First-principles data

Ti(C₂H₅)Cl₃ adsorbed on Al-terminated γ-TiAl(110) was studied in optB88-vdW//rev-vdW-DF2 (remark: the same calculation in rev-vdW-DF2 missed its lab check), where its ΔEf [Ti(s), CH₄(g), HCl(g), H₂(g) reference] equals -4.86 eV.
Within hybrid DFT (HSE06), N_O in low-density a-InGaZnO₄ (5.53 g/cm³) (at an O site originally bonded to Ga at 1.88 Å, Zn at 1.96 Å, Zn at 2.03 Å, Zn at 2.12 Å, Fermi level at the conduction band minimum, against ½N2 and ½O2) (remark: a learned potential made the glass; not checked against measurements, and a related check on crystals missed; a single hole may be bound too weakly; one site in one model; includes a lasting rearrangement of the glass) is found to have a formation energy at charge 0 of 4.63 eV.